formula, space group, system, theory, remark, result
SnIn2MgO6, #164, using the MgGa2SnO6 cell parameters, SCAN0, -, computed band-gap energy 3.35 eV
AlNaSi, #129, under biaxial strain of -2% in the (001) plane, PET-OMat-S (machine-learned potential), -, frequency of the lowest Γ-point optical mode (negative values denote imaginary frequencies) 119.2 cm-1
Al2Ga2NAs3, #115, under biaxial strain of +0.75% in the (001) plane, HSE06, -, strong-absorption edge at α = 10 × 10⁴ cm⁻¹ 2.180 eV; power reflection coefficient at 589 nm 30.86 %; index of refraction n for 589 nm light 3.455; extinction coefficient at 589 nm 0.372; index of refraction n for 193 nm light 1.972; extinction coefficient at 193 nm 2.943
SnCuCl3, #6, -, GGA-PBEsol, -, G_VRH 7.17 GPa; E_VRH 18.33 GPa; νH 0.279; longitudinal sound velocity vl (polycrystalline) 2.543 km/s; vt (polycrystal) 1.409 km/s
C4HAs5, #14, -, LDA, doubtful: it includes the strain energy of another functional's geometry, ΔEf 0.53 eV per atom
Ba2BiAsO6, Fm-3m, -, GGA-PBEsol, -, V/N 14.4 Å³/atom
Sn3Si3C4Ge2, #156, under 1 GPa, HSE06, -, computed band-gap energy 0.00 eV
AgAuNi2Sb4, #10, -, WC, -, V/N 20.1 Å³/atom
CrS2, #42, -, HSE06+D3(BJ), -, strong-absorption edge at α = 10 × 10⁴ cm⁻¹ 1.390 eV; power reflection coefficient at 589 nm 43.60 %; index of refraction n for 589 nm light 4.548; extinction coefficient at 589 nm 1.213; index of refraction n for 193 nm light 1.031; extinction coefficient at 193 nm 2.716
CsLuCdTe3, Cmcm, -, HSE06@PBE, -, computed min. direct gap 2.279 eV
MoW2Se6, #187, "(0001) in-plane biaxial strain of +1.5%, no out-of-plane cell relaxation", HSE06+D3, -, computed min. direct gap 1.591 eV; reciprocal of the direction-averaged inverse hole effective mass 0.816 m0; strain energy Es 6.639 meV atom⁻¹; average of the two in-plane principal stresses (tension taken as positive) 3.435 GPa
SnGeSeTe, #166, R-3m atomic arrangement with 12% mixed pairs, r²SCAN, "doubtful: the cells may differ in a second way, such as a distortion that only some of them made, so their differences needn't come from the stated change", computed band-gap energy 0.00 eV